Computed values

Crystal, Case, Functional, Remark, Segregation energy from its most stable site in bulk Ir (negative if bound) [eV]
W diffusion along the Σ9 (221)[1-10] symmetric tilt grain boundary in fcc Ir, -, PBEsol, the same calculation in r2SCAN missed its lab check, -0.20
Cl diffusion along the coincidence interface of Ir(111) with N-terminated TiN(111), "matched at 16:13 surface cells, rotated by 13.9°, TiN strained by 0.8% and 0.8%", PBEsol, the same calculation in r2SCAN missed its lab check; an idealized interface, -3.61
Mo diffusion along the coincidence interface between Ir (111) and the O-terminated (0001) face of α-quartz SiO2, "matched at 13:4 surface cells, rotated by 13.9°, SiO2 strained by -0.4% and -0.4%", r2SCAN, "this method missed its lab check; an idealized interface; metastable, as the host can rebuild around the defect", -1.23